Formula; Symmetry; Method; Result
Ni4CBi2; I4/mmm; DFT-r2SCAN; "states at the Fermi level per eV per atom of its element (Ni 3d) 0.46; states at the Fermi level per eV per atom of its element (C 2p) 0.30; states at the Fermi level per eV per atom of its element (Bi 6s) 0.059; states at the Fermi level per eV per atom of its element (Bi 6p) 0.34"
Sr3Fe2O8; R-3m; r2SCAN+U shifted to the HSE06 gap; "refractive index at long wavelengths 2.30; electronic permittivity 5.27; refractive index at 589 nm 1.64; birefringence at long wavelengths 0.319; birefringence at 589 nm 1.086; onset of direct absorption at 1 per μm 1.81 eV"
TaCr; P63/mmc; DFT-r2SCAN; "nearest neighbours (Cr–Cr) 2.38 Å; nearest neighbours (Ta–Cr) 2.58 Å; nearest neighbours (Ta–Ta) 2.94 Å"
YMgAg4Al2; R-3m; DFT-r2SCAN; "mean Bader charge (Y) 1.69 e; mean Bader charge (Mg) 1.59 e; mean Bader charge (Ag) -1.21 e; mean Bader charge (Al) 0.77 e"